Within r2SCAN, Hf5VSb2 (space group I4/mcm) is found to have a Drude plasma frequency of 3.08 eV, an rms electron group velocity at EF of 3.14 ×10⁵ m/s, a figure of merit ρ0λ of 18.0 ×10⁻¹⁶ Ω m², a minimum plasma energy ħω_p of 2.24 eV, a largest principal plasma frequency of 4.29 eV and a figure of merit ρλ along the optimal transport axis of 10.1 ×10⁻¹⁶ Ω m².

Within r²SCAN+rVV10, Sr2LaYS4 (space group P2/m) is found to have a Drude plasma frequency of 4.04 eV, an rms electron group velocity at EF of 6.42 ×10⁵ m/s, a figure of merit ρ0λ of 20.4 ×10⁻¹⁶ Ω m², a minimum plasma energy ħω_p of 3.58 eV, a largest principal plasma frequency of 4.38 eV and a figure of merit ρλ along the optimal transport axis of 18.0 ×10⁻¹⁶ Ω m².

CuSnTm (space group P6₃/mmc) was studied in r2SCAN, where its Drude plasma frequency equals 3.40 eV, its rms electron group velocity at EF equals 5.73 ×10⁵ m/s, its figure of merit ρ0λ equals 26.2 ×10⁻¹⁶ Ω m², its minimum plasma energy ħω_p equals 2.39 eV, its largest principal plasma frequency equals 3.80 eV and its figure of merit ρλ along the optimal transport axis equals 22.2 ×10⁻¹⁶ Ω m².

Within r2SCAN, Sc2ZrPt3 (space group Cmmm) is found to have a Drude plasma frequency of 6.03 eV, an rms electron group velocity at EF of 5.88 ×10⁵ m/s, a figure of merit ρ0λ of 8.36 ×10⁻¹⁶ Ω m², a minimum plasma energy ħω_p of 5.61 eV, a largest principal plasma frequency of 6.31 eV and a figure of merit ρλ along the optimal transport axis of 7.65 ×10⁻¹⁶ Ω m².

Within r²SCAN+rVV10, Y2ZnTe (space group R-3m) is found to have a Drude plasma frequency of 3.37 eV, an rms electron group velocity at EF of 4.20 ×10⁵ m/s, a figure of merit ρ0λ of 20.5 ×10⁻¹⁶ Ω m², a minimum plasma energy ħω_p of 2.74 eV, a largest principal plasma frequency of 3.65 eV and a figure of merit ρλ along the optimal transport axis of 17.7 ×10⁻¹⁶ Ω m².

La₂RhSe (space group R3̄m) was studied in r²SCAN+rVV10, where its Drude plasma frequency equals 3.60 eV, its rms electron group velocity at EF equals 4.70 ×10⁵ m/s, its figure of merit ρ0λ equals 18.8 ×10⁻¹⁶ Ω m², its minimum plasma energy ħω_p equals 3.53 eV, its largest principal plasma frequency equals 3.74 eV and its figure of merit ρλ along the optimal transport axis equals 16.0 ×10⁻¹⁶ Ω m².

Within r2SCAN, YPdSn3 (space group Cmmm) is found to have a Drude plasma frequency of 3.85 eV, an rms electron group velocity at EF of 7.41 ×10⁵ m/s, a figure of merit ρ0λ of 26.6 ×10⁻¹⁶ Ω m², a minimum plasma energy ħω_p of 2.09 eV, a largest principal plasma frequency of 4.51 eV and a figure of merit ρλ along the optimal transport axis of 19.2 ×10⁻¹⁶ Ω m².

ordered Hf₀.₅Zr₂.₅N₂ (space group C2/m) was studied in r2SCAN, where its Drude plasma frequency equals 3.33 eV, its rms electron group velocity at EF equals 3.60 ×10⁵ m/s, its figure of merit ρ0λ equals 17.3 ×10⁻¹⁶ Ω m², its minimum plasma energy ħω_p equals 2.43 eV, its largest principal plasma frequency equals 4.17 eV and its figure of merit ρλ along the optimal transport axis equals 11.2 ×10⁻¹⁶ Ω m².

Within r2SCAN, Mo₂PtTa₃ (space group P4/mmm) is found to have a Drude plasma frequency of 4.58 eV, an rms electron group velocity at EF of 4.91 ×10⁵ m/s, a figure of merit ρ0λ of 12.3 ×10⁻¹⁶ Ω m², a minimum plasma energy ħω_p of 4.47 eV, a largest principal plasma frequency of 4.80 eV and a figure of merit ρλ along the optimal transport axis of 12.0 ×10⁻¹⁶ Ω m².

Within r2SCAN, AuBa₂In₅ (space group Cmcm) is found to have a Drude plasma frequency of 2.79 eV, an rms electron group velocity at EF of 4.96 ×10⁵ m/s, a figure of merit ρ0λ of 33.2 ×10⁻¹⁶ Ω m², a minimum plasma energy ħω_p of 2.51 eV, a largest principal plasma frequency of 3.04 eV and a figure of merit ρλ along the optimal transport axis of 29.7 ×10⁻¹⁶ Ω m².

Within r2SCAN, Ir₂Rh (space group P3̄m1) is found to have a Drude plasma frequency of 9.46 eV, an rms electron group velocity at EF of 7.29 ×10⁵ m/s, a figure of merit ρ0λ of 4.18 ×10⁻¹⁶ Ω m², a minimum plasma energy ħω_p of 8.78 eV, a largest principal plasma frequency of 9.79 eV and a figure of merit ρλ along the optimal transport axis of 3.83 ×10⁻¹⁶ Ω m².

CaIn₂Pt₃ (space group P6/mmm) was studied in r2SCAN, where its Drude plasma frequency equals 5.55 eV, its rms electron group velocity at EF equals 9.10 ×10⁵ m/s, its figure of merit ρ0λ equals 15.5 ×10⁻¹⁶ Ω m², its minimum plasma energy ħω_p equals 3.39 eV, its largest principal plasma frequency equals 8.33 eV and its figure of merit ρλ along the optimal transport axis equals 7.63 ×10⁻¹⁶ Ω m².